DFT results

[r2SCAN+rVV10] free-standing (001) slab of polar orthorhombic (Pca21) HfO₂ with 6 cation layers, polar along c, each face carrying 1 H₂O per 26 Å² cell, with 1 H⁺ fewer on the positive face and 1 more on the negative face (remark: not checked against measurements): layer-averaged cation Bader charge (cation layer 1, numbered from the positive face of the polarisation) = 2.62 e, layer-averaged cation Bader charge (cation layer 2, numbered from the positive face of the polarisation) = 2.66 e, layer-averaged cation Bader charge (cation layer 3, numbered from the positive face of the polarisation) = 2.66 e, layer-averaged cation Bader charge (cation layer 4, numbered from the positive face of the polarisation) = 2.66 e, layer-averaged cation Bader charge (cation layer 5, numbered from the positive face of the polarisation) = 2.66 e, layer-averaged cation Bader charge (cation layer 6, numbered from the positive face of the polarisation) = 2.66 e
[rev-vdW-DF2//r2SCAN+rVV10] Cl-passivated Si(001)-(2×1), reaction GeH4(g) + Cl* → GeH3* + HCl(g) (exchange with a surface group; the two bonds swap partners) at a surface Ge atom next to Ge, surface cell area 2.36 nm² (remark: not checked against measurements): ΔE_ads before reaction (negative if bound) = -0.13 eV, reaction energy ΔE, separated reactants → separated products = 0.05 eV, energy of the adsorbed products relative to the separated reactants, before desorption = 0.22 eV
[HSE06] OZn, N_{O}-F_{O} associate, charge +1, spin 1/2, about Cs symmetry, nucleus: N with 4 Zn at 1.91 to 2.04 Å, part of the defect and with the most spin: integrated p spin density inside the atomic PAW sphere = 0.451 electrons
[transition-state theory on optB88-vdW//r2SCAN+rVV10] pristine TiN(100), reaction Ru(tmm)(CO)3 → Ru(tmm)(CO)2* + CO* (Ru(tmm)(CO)3 = tricarbonyl(trimethylenemethane)ruthenium) at a full inhibitor layer of ethanol (bound by EtOH → C2H5O* + ½ H2; 6.7 per nm²), 10 Pa gas pressure, 1.78 nm² cell (remark: not checked against measurements; its electronic state is in doubt; the product can fall back, so it assumes a further step that takes 1 s; with estimated vibrations): base-10 logarithm of the per-site net rate in s⁻¹ at 150 °C, assuming no competing reactions = -24.3, base-10 logarithm of the per-site net rate in s⁻¹ at 250 °C, assuming no competing reactions = -20.9, base-10 logarithm of the per-site net rate in s⁻¹ at 350 °C, assuming no competing reactions = -19.6
[B2GP-PLYP-D3(BJ)//ωB97X-D3(BJ)] gas-phase dissociative electron attachment e⁻ + InMe(OEt) → In(OEt) + CH3⁻ (remark: not checked against measurements): thermodynamic threshold energy at 0 K = 0.58 eV
[harmonic transition-state theory on rev-vdW-DF2] the reaction cyclo[C(CH2CH3)(O)CHCCHCHCH]* → CH3CH2C(O)CHCCHCHCH* on Ru(0001) (remark: this method missed its lab check on barriers): log₁₀ of the forward rate constant kf (s⁻¹) at 200 °C = 5.2, log₁₀ of the forward rate constant kf (s⁻¹) at 300 °C = 6.6, log₁₀ of the forward rate constant kf (s⁻¹) at 400 °C = 7.6, log10 of the reverse rate coefficient in s⁻¹ at 300 °C = -0.7
[PBEsol (partly with r2SCAN force constants) + T-matrix and Boltzmann transport] 3C-CSi [F4̄3m], Cuᵢ, defects of charge +1, ignoring scattering from mobile carriers (remark: the same calculation in r2SCAN missed its lab check on dopants that give free carriers; the defect's scattering is probably a little low; may not be converged in the phonon mesh): lattice thermal conductivity at 300 K for a defect concentration of 1 × 10¹⁷ cm⁻³ = 479 W/m·K, κph (T = 300 K, n_def = 1 × 10¹⁸ cm⁻³) = 456 W/m·K, lattice thermal conductivity at 300 K for a defect concentration of 1 × 10¹⁹ cm⁻³ = 367 W/m·K, lattice thermal conductivity at 300 K for a defect concentration of 1 × 10²⁰ cm⁻³ = 204 W/m·K
[rev-vdW-DF2 with HSE06 band edges] tungstenite (S₂W) [P6₃/mmc], Au_{W}, μi = μi(pure element) for every species (remark: not checked against measurements): defect formation energy at mid-gap = 6.50 eV, energetically most favorable charge state, Fermi level halfway between VBM and CBM = -1 e
[ωB97M-V/SMD//B3LYP-D4 with 12 explicit outer waters and a learned potential's vibrations] aqueous conversion of [Cu(C3H6NO2)(H2O)] (T-shaped, singlet, ligand bound by 1 amine N and 1 carboxyl O) to [Cu(C3H6NO2)(H2O)2] (seesaw, singlet, ligand bound by 1 amine N and 1 carboxyl O), balanced by liquid water; ligand, in any protonation state: L-alaninate (remark: not checked against measurements; unsure by about 10 kJ/mol): standard free energy change ΔG° at 25 °C = 3.0 kJ mol⁻¹
[ωB97M-V//ωB97X-D3(BJ)] H atom loss from gaseous NbH₄ to form NbH₃ (remark: not checked against measurements; a structure keeps a stray imaginary mode): D_0 = 2.73 eV
[r2SCAN-D4//ωB97X-D3(BJ)] the gas-phase ion-pair formation e⁻ + PMe2(iPr) → PMe2⁻ + iPr⁺ + e⁻ (remark: not checked against measurements): thermodynamic threshold energy at 0 K = 9.52 eV
[r2SCAN] Al₆Fe [Cmcm], DFT-r2SCAN optimised structure, b0 < a0 < c0: average Fermi velocity = 4.90 ×10⁵ m/s
[RPA+rSE@PBEsol//r2SCAN+rVV10] adsorbed H₂O on β-Si₃N₄(101̄0) with surface densities of 4.5 nm⁻² NH₂ and 4.5 nm⁻² NH, 0.76 intact molecules per nm² (remark: not checked against measurements): adsorption energy E_ads (negative = exothermic) = -0.55 eV
[r2SCAN+rVV10//rev-vdW-DF2] HCOOH adsorbed on Rh(111) precovered with 4.0 CH3C per nm², 1.01 nm² cell (remark: the same calculation in rev-vdW-DF2 missed its lab check on clean surfaces; the slab's lower magnetic state isn't used): E_ads (negative if bound) = -0.91 eV
[HSE06] GaInO₄Zn [P2/m], V_{In}-Ga_{Zn} associate, cation-ordered cell, minimum-energy defect configuration for every charge state (remark: not checked against measurements): ΔE^f (q = -2, EF = Ev, hydrostatic, ΔV/V0 = -1.5%) = -24 meV, ΔE^f (q = -2, EF = Ev, hydrostatic, ΔV/V0 = +1.5%) = 16 meV, change in defect formation energy at -2% biaxial strain in the (001) plane for charge state -2, with the Fermi level at the VBM = -146 meV, change in defect formation energy at +2% biaxial strain in the (001) plane for charge state -2, with the Fermi level at the VBM = -58 meV, formation energy relative to the unstrained crystal at -1% strain under [100] uniaxial stress, charge -2, Fermi energy at the valence band edge = -31 meV, formation energy relative to the unstrained crystal at +1% strain under [100] uniaxial stress, charge -2, Fermi energy at the valence band edge = 17 meV
[r2SCAN molecular dynamics] surface obtained by adding 3.9 Cl atoms per nm² to bare Cu(100), recoil ejection of Cl from the surface, chlorine at the very top of the slab, attached through 4 Cl–Cu bonds, recoiling perpendicularly outward, 0 K, 1.01 nm² cell (remark: this method missed its lab check on differences between elements' cohesive energies; the fragment may still share charge with the slab where its flight was stopped): threshold recoil energy = 3.63 eV, threshold recoil energy / frozen-atom removal energy = 1.04
[r2SCAN+rVV10] α-cristobalite SiO2(101) with 4.9 single silanols per nm², surface O atom (bonded to Si, and to Si of the adsorbate; 0.3 Å below the adsorbate-free surface's top heavy atom) beside the adsorbed product of the step O-Si(nPr)Cl2* + H → O-Si(nPr)Cl* + HCl (earlier: Si(nPr)Cl3 binds at O-H and loses Cl as HCl), coverage 0.61 per nm² (remark: the product may have lower forms): length of the O–Si bond = 1.62 Å, O–Si bond length to the adsorbate = 1.64 Å
[ωB97M-V//ωB97X-D3(BJ)] gas-phase ion-pair formation e⁻ + PH2(OSiMe3) → PH(OSiMe3)⁺ + H⁻ + e⁻ (remark: not checked against measurements): thermodynamic threshold energy at 0 K = 9.83 eV
[HSE06] free-standing 2H-MoS₂ monolayer with an N interstitial inside the layer (remark: the same atoms are lower as another defect; such sites, shapes and spins missed their lab check): M_tot (spin only, q = +1) = 0.0 μ_B, nearest-neighbour N–Mo distance in charge state +1 = 1.98 Å, Bader partial charge on the N atom, cell charge +1 = -0.91 e, M_tot (spin only, q = 0) = 1 μ_B, nearest-neighbour N–S distance in charge state 0 = 1.58 Å, Bader partial charge on the N atom, cell charge 0 = -1.42 e
[r2SCAN+rVV10] a-Al₂SiO₅, reaction Si-O + NH3 → Si-NH2 + H-O of one molecule with one Si-O bond, one reaction site chosen for a low transition state: 1.61 Å bond, attacked Si 4-fold coordinated by O, leaving O linked to 1 Si and 1 Al at 122° from the bond (remark: a learned potential made the glass; other bonds change too; the attacked bond doesn't fully break): ZPE correction to ΔE_rxn (relative to the separated gas molecule and glass) = 0.15 eV
[optB88-vdW//rev-vdW-DF2] elementary step CCCC* → 2C2* on RhAl(110) (Al/Rh-terminated) (remark: not checked against measurements): reaction energy with each species adsorbed separately = -0.53 eV
[B3LYP-D4/C-PCM with 12 explicit outer waters] [VOF₂(H₂O)₃] (solvent: water), doublet state, octahedral geometry: d_avg(V–F) = 1.917 Å, average V=O bond length = 1.590 Å, mean V–O(aqua) distance = 2.188 Å, number of solute–outer water hydrogen bonds with the solute as donor = 4, H-bond count with outer waters (solute as acceptor) = 5
[PBE0-D3(BJ) on r2SCAN+rVV10 geometries] porous organosilica glass (SiCOH) with Me/Si = 2/3 (simulation cell: Si₂₇C₁₈O₄₅H₅₄), reaction Si-O + HCl → Si-Cl + H-O of one molecule with one Si-O bond, for one 1.63 Å Si–O bond selected for low transition-state energy, attacked Si coordinated by 3 O and 1 C, leaving O by 2 Si, Si–O–Si angle 144° (remark: the glass is a bond-switching model): computed Eg (Γ point, unreacted cell without the molecule) = 7.82 eV, computed Eg(Γ) of the cell in the reactant complex = 7.71 eV, computed supercell bandgap at the Γ point in the transition state = 7.18 eV, computed zone-centre energy gap of the cell at the product geometry = 7.74 eV
[r2SCAN + SOC] CaPtGe2 [Immm], r2SCAN structure, axes a < b < c: ρ₀λ product along a (constant mean free path approximation) = 14.7 ×10⁻¹⁶ Ω m², ρλ along the b axis at constant λ = 43.3 ×10⁻¹⁶ Ω m², ρ₀λ product along c (constant mean free path approximation) = 27.0 ×10⁻¹⁶ Ω m², resistivity scaling figure of merit ρλ (constant-λ approximation, from orientation-averaged σ) = 23.4 ×10⁻¹⁶ Ω m²